DFT results

Compound & System & Theory & Remark & Unpaired electron number in the q = +1 state & Unpaired electron number in the q = 0 state \\
\hline
monoclinic lanthanum orthovanadate & F incorporated on the O sublattice, site 4e at 0.39 0.22 0.12 & r²SCAN with HSE06 band edges & further charges may be stable & 0.00 & 1 \\